DFT results

* Ca2MgGeN (space group #123): r2SCAN meta-GGA Mg–N nearest-neighbor distance 2.03 Å, Ca–N nearest-neighbor distance 2.46 Å, Ca–Ge nearest-neighbor distance 3.19 Å
* Ti2NbAlC (space group P4/mmm): r2SCAN meta-GGA titanium 3d occupation number per atom 2.8, centroid of the occupied Ti 3d PDOS (E_F = 0) -2.31 eV, niobium 4d occupation number per atom 4.3, centroid of the occupied Nb 4d PDOS (E_F = 0) -2.64 eV, aluminum 3p occupation number per atom 2.5, centroid of the occupied Al 3p PDOS (E_F = 0) -2.70 eV
* MgCu2P2 (space group #164): r2SCAN meta-GGA (remark: metallic, and in good metals electrons carry most of the heat) ratio of bulk modulus to shear modulus 3.26, longitudinal sound velocity v_L 5.42 km s⁻¹, speed of sound (transverse waves) 2.53 km s⁻¹, mean sound velocity v_m 2.85 km s⁻¹, θ_Debye 339 K, κ_ph,min 0.93 W m-1 K-1
* HfNb2In (space group Imm2): r2SCAN meta-GGA lightness in the CIE L*a*b* color space 77, CIELAB a* (+ red, − green) 4, CIELAB b* 2, chroma C* 5
* C5H4INO (space group #14): r2SCAN+rVV10 magnitude of the N quadrupole coupling constant 1.92 MHz, highest zero-field quadrupole resonance frequency of the N nuclei 1.73 MHz, electric field gradient V_zz at I 110 ×10²¹ V/m², asymmetry parameter of the electric field gradient at I 0.07, magnitude of the I quadrupole coupling constant 1836 MHz, highest zero-field quadrupole resonance frequency of the I nuclei 550 MHz
* KTl2TaSe4 (space group I-42m): r2SCAN shifted to the HSE06 gap with spin–orbit coupling ordinary refractive index at 589 nm 2.95, refractive index along the c axis at 589 nm 2.65
* Ag3NpS4 (space group #13): r2SCAN meta-GGA centroid of the occupied S 3p PDOS (E_F = 0) -3.02 eV
* Li2PbTcCl8 (space group #2): r2SCAN+rVV10 lead 6s occupation number per atom 2.0, band center ε_6s − E_VBM of occupied Pb states -6.17 eV, lead 6p occupation number per atom 1.2, technetium 4d occupation number per atom 5.1, band center ε_4d − E_VBM of occupied Tc states -2.99 eV, chlorine 3p occupation number per atom 5.5
* Ca2CuPo4O10Cl2 (space group #2): r2SCAN+U Cu–O nearest-neighbor distance 1.92 Å, Po–O nearest-neighbor distance 1.94 Å, Ca–O nearest-neighbor distance 2.26 Å, Cu–Cl nearest-neighbor distance 2.92 Å
* AgScNpSe4 (space group Imma): r2SCAN+rVV10 average Bader charge of Ag 0.40 e, average Bader charge of Sc 1.80 e, average Bader charge of Np 1.91 e, average Bader charge of Se -1.03 e
* RuPdGa2 (space group P4/mmm): r2SCAN meta-GGA average volume per atom 13.9 A^3/atom
* NiAl2 (space group #140): r2SCAN meta-GGA lightness in the CIE L*a*b* color space 81, CIELAB a* (+ red, − green) 9, CIELAB b* 11, chroma C* 14
* UNi2In (space group Fm-3m): r2SCAN meta-GGA interband contribution to ε_2 at 3 eV 9.2, interband contribution to ε_2 at 5 eV 11
* Na5VO5 (space group #57): r2SCAN meta-GGA r2SCAN band gap before spin-orbit correction 2.47 eV
* RbAgTeCl6 (space group #149): r2SCAN+rVV10 enthalpy of formation -1.10 eV per atom
* C8H13NO3S (space group #4): r2SCAN+rVV10 electron density-of-states effective mass 4.3 m0, conduction band effective density of states N_c at 300 K 2.2e+20 cm^-3, CB1–CB2 separation 0.00 eV, hole mass 5.0 m0, hole density-of-states effective mass 7.6 m0, effective density of states for holes at T = 300 K 5.2e+20 cm^-3